- CN5S5O3F in P-1: r2SCAN+rVV10 average Bader volume per C atom 4.0 Å³, average Bader volume per N atom 14.6 Å³, average Bader volume per S atom 15.5 Å³, average Bader volume per O atom 17.4 Å³, average Bader volume per F atom 14.9 Å³